compound; symmetry; method; remark; result
Au5AlSn4; P-1; r2SCAN meta-GGA; -; volume 21.6 Å³ per atom
CsCuRuF6; C2/c; r2SCAN meta-GGA; -; "field gradient Vzz (Cs) -4.53 ×10²¹ V/m²; field gradient's asymmetry (Cs) 0.44; quadrupole coupling size (Cs) 0.376 MHz; highest NQR line (Cs) 0.079 MHz; field gradient Vzz (Cu) 19.6 ×10²¹ V/m²; field gradient's asymmetry (Cu) 0.86"
Ti4AuGeC2; P-6m2; r2SCAN meta-GGA; metallic, and in good metals electrons carry most of the heat; "bulk over shear modulus 1.95; longitudinal sound speed 6.20 km/s; transverse sound speed 3.42 km/s; mean sound speed 3.81 km/s; Debye temperature 476 K; minimum lattice thermal conductivity 1.3 W/(m K)"
Sr2La6Cu3TiO16; Cmmm; r2SCAN meta-GGA; -; electron effective mass 2.10 electron masses